Hg2GeTe4 in I-4, No. 82 was studied in r2SCAN+rVV10, where its static dielectric constant equals 19.0. Within r2SCAN meta-GGA, CaPO3 in C2/m, No. 12 is found to have a static dielectric constant of 7.4. Within r2SCAN+rVV10, BiSeI in C2/m is found to have a static dielectric constant of 23.8. Na3VO4 in R3c, No. 161 was studied in r2SCAN meta-GGA, where its static dielectric constant equals 7.8.